| crystal | case | functional | remark | result |
|---|---|---|---|---|
| P at the Σ3 (111)[1-10] symmetric tilt grain boundary in fcc Ir | one solute atom per 0.77 nm² | RPBE | only its sign in r2SCAN was checked against measurements | Rice-Wang strengthening energy per solute atom (positive = strengthening, negative = embrittling), solute in its most stable site on either fracture surface -3.12 eV |
| Al at the symmetric [1$\bar{1}$00] tilt grain boundary with (11$\bar{2}$3) boundary plane in hcp Ru | 1 solute atom per 0.83 nm² | r2SCAN | only its sign was checked against measurements; the host has moments that may be an artifact | Rice-Wang strengthening energy per solute atom (positive = strengthening, negative = embrittling), solute in its most stable site on either fracture surface -0.62 eV; change in work of separation per unit area (solute at its most stable site on either fracture surface) -0.12 J m-2 |
| N in bcc W at the Σ = 3 symmetric tilt boundary, GB plane (112), rotation axis [1$\bar{1}$0] | 1 solute atom per 0.74 nm² | PBEsol | only its sign in r2SCAN was checked against measurements | Rice-Wang strengthening energy per solute atom (positive = strengthening, negative = embrittling), solute in its most stable site on either fracture surface -1.04 eV |
| Ag at the bcc Mo Σ9 (114)[1$\bar{1}$0] symmetric tilt GB | 1 solute atom per 0.84 nm² | PBEsol | only its sign in r2SCAN was checked against measurements | Rice-Wang strengthening energy per solute atom (positive = strengthening, negative = embrittling), solute in its most stable site on either fracture surface -1.23 eV |
| H impurity at the Σ5 (310)[001] symmetric tilt grain boundary in face-centered cubic Rh | 1 solute atom per 0.91 nm² | r2SCAN | only its sign was checked against measurements | Rice-Wang strengthening energy per solute atom (positive = strengthening, negative = embrittling), solute in its most stable site on either fracture surface -0.55 eV; change in work of separation per unit area (solute at its most stable site on either fracture surface) -0.10 J m-2 |
| solute C atom at the [1$\bar{1}$0] symmetric tilt CSL boundary Σ27(115) in fcc Cu | 1 solute atom per 1.00 nm² | r2SCAN | only its sign was checked against measurements; the fracture surfaces are metastable | Rice-Wang strengthening energy per solute atom (positive = strengthening, negative = embrittling), solute in its most stable site on either fracture surface -0.53 eV; change in work of separation per unit area (solute at its most stable site on either fracture surface) -0.09 J m-2 |
| S substituting for Ni at the Σ5 (310)[001] symmetric tilt grain boundary in CsCl-type NiAl | one solute atom per 0.78 nm² | r2SCAN | not checked against measurements; the host has moments that may be an artifact | Rice-Wang strengthening energy per solute atom (positive = strengthening, negative = embrittling), solute in its most stable site on either fracture surface -2.68 eV; change in work of separation per unit area (solute at its most stable site on either fracture surface) -0.55 J m-2; solute segregation energy to the free surface of NiAl, substitutional bulk reference, most favourable site on either fracture surface (negative favours segregation) -4.67 eV |
| Al substituting for Si at the Σ11 (113)[1-10] symmetric tilt grain boundary in fluorite CoSi2 | one solute atom per 0.94 nm² | r2SCAN | not checked against measurements; the host has moments that may be an artifact; the fracture surfaces are metastable | Rice-Wang change in cleavage work per impurity atom (negative when embrittling), impurity left in place on cleavage 0.39 eV; change in work of separation per unit area (solute left in its as-cleaved position) 0.07 J m-2; E$_{seg}$^FS (substitutional in bulk CoSi$_{2}$ → as-cleaved surface site, negative = bound) -0.25 eV |